Q: What does DFT (LDA) give for YZrCu2Ge2 (space group P-6m2)?
A: The enthalpy of formation is -0.68 eV/atom.

Q: What does DFT-r2SCAN give for Pd7In (space group I4/mmm) (+3% uniaxial strain along [100])?
A: The V/N is 15.5 Å³/atom.